Simulation summary

According to HISS, a thin film exposing the (100) face of MgLaIrGe2 (thickness ≈ 12 Å) has a calculated energy gap of 0.0 eV.

At the PBEsol level, hafnium disilicide (HfSi2) (space group C2/c, No. 15) shows a lattice parameter a of 3.651 Å, a unit-cell parameter b of 14.35 Å and a unit-cell parameter c of 3.634 Å.

According to HSEsol, Mg2CdZn2O5 (space group R-3m, No. 166) has a calculated width of the largest electronic gap close to EF of 3.126 eV and a calculated E_gap (HOMO-LUMO) of 3.126 eV.

According to HISS, the (11-20) surface plane of Li4BaAs2 (space group R-3m, No. 166) (11.1 Å thick film) (remark: doubtful: it includes the strain energy of another functional's geometry) has an E_surf of 0.8 J m⁻².

At the LDA level, the (001) surface plane of alpha-dimagnesium tricarbide (7.4 Å thick film) shows an E_vac − E_CBM of 2.9 eV.

At the PET-MAD-S 1.6 (machine-learned potential) level, Y4SnTe4 (space group C2/m) shows a volume per atom of 33 Å^3/atom.

At the SevenNet-l3i5 (machine-learned potential) level, HfTiCr6C4N4 (space group P-1, No. 2) shows a θD from elastic constants of 494.7 K.

At the r2SCAN level, Bi at the Si position in CrFeSi (space group F-43m, No. 216) (site fraction 1/16) (remark: doubtful: the moment doesn't fit the electron count, so bands are partly filled on this k-mesh) shows a total spin magnetic moment of the cell of 0.778 Bohr magnetons and a largest on-site spin moment of 0.503 Bohr magnetons.

At the HSE06 level, SrIn5 (space group P6/mmm, No. 191) (remark: doubtful: it includes the strain energy of another functional's geometry) shows an enthalpy of formation of -0.3 eV atom⁻¹.

At the r2SCAN level, the (100) surface plane of SrMnNiAs2 (space group I-4m2, No. 119) (4.0 Å thick film) shows an ionization energy of 4.6 eV.

According to OFR2, Lu at the Sc position (next to 4 As and 2 Se) in Sc5As2Se2 (space group Cmce, No. 64) (site fraction 1/20) has a density of states N(E) averaged over approximately EF ± 0.4 eV of 0.777 states/eV per atom.

According to HSE06, CaN6 (space group Fddd, No. 70) has a volume per atom of 13 Å^3/atom.